Calculated properties

ordered Sr<sub>0.75</sub>Ca<sub>0.25</sub>TiO<sub>3</sub> [C2, No. 5] by HSE06 → calculated fundamental gap including spin–orbit effects 3.62 eV